First-principles data

| formula | symmetry | method | result |
|---|---|---|---|
| AuK3Si3Ge | Pmn2_1, no. 31 | DFT-r2SCAN | density ρ 3.315 g/cm³; average distance from each atom to its closest neighbor 2.761 angstrom; a-axis lattice constant 11.89 angstrom; unit-cell edge length b 5.949 angstrom; unit cell dimension c 6.674 angstrom; average distance between Ge and its 4 nearest neighbours 2.559 angstrom |
| Sc2GaInO6 | R3, no. 146 | DFT-PBEsol | density ρ 5.382 g/cm³; average distance from each atom to its closest neighbor 2.021 angstrom; a-axis lattice constant 5.289 angstrom; unit cell dimension c 14.15 angstrom; average distance between Sc and its 6 nearest neighbours 2.121 angstrom |